a (100)-oriented V2Ta3C5 surface (#12) (8.9 Å thick) was studied in DFT (r2SCAN), where its average DOS within approximately ±0.2 eV of the Fermi level equals 0.319 states/eV per atom. a (11-20)-oriented PdRbF6 surface (#166) (11.6 Å thick) was studied in r2SCAN+rVV10, where its average DOS within approximately ±0.2 eV of the Fermi level equals 1.390 states/eV per atom. Within r2SCAN+rVV10+SOC, a (001)-oriented CoHfSi surface (#62) (3.5 Å thick) is found to have an average DOS within approximately ±0.2 eV of the Fermi level of 0.806 states/eV per atom. The (100) surface of Au2SnBi (Pmmn) (6.6 Å film) was studied in DFT-PBEsol, where its average DOS within approximately ±0.2 eV of the Fermi level equals 0.491 states/eV per atom. a (100)-oriented Au3Sc surface (#59) (7.2 Å thick) was studied in WC, where its average DOS within approximately ±0.2 eV of the Fermi level equals 0.357 states/eV per atom. CuGe (#194) was studied in DFT (r2SCAN), where its average DOS within approximately ±0.2 eV of the Fermi level equals 0.327 states/eV per atom and its Fermi-surface average of vF equals 11.18 10⁵ m/s. a (101)-oriented Fe2EuSi2 surface (#139) (3.6 Å thick) was studied in DFT (r2SCAN), where its average DOS within approximately ±0.2 eV of the Fermi level equals 0.794 states/eV per atom, its electron spin polarization in an energy window around EF equals 65.22 % and its highest spin moment of any atom equals 6.361 Bohr magnetons. Within r2SCAN+D3(BJ)-ATM, Cu9Ag (#123) is found to have an average DOS within approximately ±0.2 eV of the Fermi level of 0.285 states/eV per atom. Within optPBE-vdW, a (100)-oriented Ag3Co5 surface (#44) (6.6 Å thick) is found to have an average DOS within approximately ±0.2 eV of the Fermi level of 1.147 states/eV per atom, an electron spin polarization in an energy window around EF of -69.04 % and a highest spin moment of any atom of 1.849 Bohr magnetons. Within WC, the (100) surface of RuB2 (Pmmn) (4.3 Å film) is found to have an average DOS within approximately ±0.2 eV of the Fermi level of 0.412 states/eV per atom. The (110) surface of TaMo8 (I4/mmm) (20.0 Å film) was studied in hybrid DFT (HSE06), where its average DOS within approximately ±0.2 eV of the Fermi level equals 0.521 states/eV per atom. Within DFT-PBEsol, a (100)-oriented PdFeYSi2 surface (#119) (5.9 Å thick) (remark: doubtful) is found to have an average DOS within approximately ±0.2 eV of the Fermi level of 0.866 states/eV per atom, an electron spin polarization in an energy window around EF of -25.18 % and a highest spin moment of any atom of 1.710 Bohr magnetons. ZnCu3 (#194) was studied in DFT (r2SCAN), where its average DOS within approximately ±0.2 eV of the Fermi level equals 0.254 states/eV per atom. The (110) surface of Mg4Ag5Sn (P4/mmm) (9.6 Å film) was studied in DFT (r2SCAN), where its average DOS within approximately ±0.2 eV of the Fermi level equals 0.311 states/eV per atom. a (101)-oriented InIr2Nb2 surface (#127) (9.6 Å thick) was studied in r2SCAN+D3(BJ)-ATM, where its average DOS within approximately ±0.2 eV of the Fermi level equals 0.664 states/eV per atom. a (110)-oriented YLa4Se5 surface (#139) (11.9 Å thick) was studied in DFT (r2SCAN), where its average DOS within approximately ±0.2 eV of the Fermi level equals 0.629 states/eV per atom. Within hybrid DFT (HSE06), a (100)-oriented Ni2PtMo surface (#139) (3.7 Å thick) is found to have an average DOS within approximately ±0.2 eV of the Fermi level of 0.714 states/eV per atom. Within BLYP, Ni4Co (#87) is found to have an average DOS within approximately ±0.2 eV of the Fermi level of 1.329 states/eV per atom, an electron spin polarization in an energy window around EF of -75.49 % and a highest spin moment of any atom of 1.676 Bohr magnetons. a (11-20)-oriented Ti2HfC2 surface (#166) (6.3 Å thick) was studied in hybrid DFT (HSE06), where its average DOS within approximately ±0.2 eV of the Fermi level equals 0.523 states/eV per atom. A (001)-oriented film of InTi3 (film thickness ca. 10 Å, Miller–Bravais indices {10-10} in the hexagonal parent, Al substitution at the outermost In positions) was studied in MS1, where its average DOS within approximately ±0.2 eV of the Fermi level equals 1.035 states/eV per atom. Within hybrid DFT (HSE06), a (11-20)-oriented film of HfN (t ≈ 8 Å, outermost Hf atoms replaced with Mo) is found to have an average DOS within approximately ±0.2 eV of the Fermi level of 0.348 states/eV per atom. Within MVS, the (001) surface of Y5Bi4S (I4/m) (9.2 Å film) is found to have an average DOS within approximately ±0.2 eV of the Fermi level of 0.269 states/eV per atom. Within AM05, a (11-20)-oriented CrAuTe2 surface (#166) (5.9 Å thick) is found to have an average DOS within approximately ±0.2 eV of the Fermi level of 0.345 states/eV per atom, an electron spin polarization in an energy window around EF of 82.15 % and a highest spin moment of any atom of 3.505 Bohr magnetons. Within r2SCAN+rVV10, a (11-20)-oriented ScSe surface (#187) (12.6 Å thick) is found to have an average DOS within approximately ±0.2 eV of the Fermi level of 0.792 states/eV per atom. Within BEEF-vdW, a (001)-oriented SnTi2 surface (#139) (18.0 Å thick) is found to have an average DOS within approximately ±0.2 eV of the Fermi level of 1.687 states/eV per atom. Within DFT-PBEsol, Al3CuRu (#107) is found to have an average DOS within approximately ±0.2 eV of the Fermi level of 0.285 states/eV per atom. Within DFT-PBEsol, a (11-20)-oriented Ni3Pd2Co2 surface (#160) (3.9 Å thick) is found to have an average DOS within approximately ±0.2 eV of the Fermi level of 1.564 states/eV per atom and a highest spin moment of any atom of 2.058 Bohr magnetons. Within DFT (r2SCAN), Cu2Pd2Ba3 (#12) is found to have an average DOS within approximately ±0.2 eV of the Fermi level of 0.360 states/eV per atom. Within DFT (r2SCAN), the (100) surface of Y2Pt2Sn (P4/mbm) (11.4 Å film) (remark: doubtful) is found to have an average DOS within approximately ±0.2 eV of the Fermi level of 0.444 states/eV per atom. Within AM05, the (010) surface of Ca2YAu2AgIn3 (Amm2) (13.5 Å film) (remark: doubtful) is found to have an average DOS within approximately ±0.2 eV of the Fermi level of 0.624 states/eV per atom. Within r2SCAN+D3(BJ), a (001)-oriented PdRh4 surface (#71) (20.2 Å thick) is found to have an average DOS within approximately ±0.2 eV of the Fermi level of 1.633 states/eV per atom. a (110)-oriented Ni5Ir4 surface (#139) (16.5 Å thick) was studied in HSE03, where its average DOS within approximately ±0.2 eV of the Fermi level equals 1.081 states/eV per atom.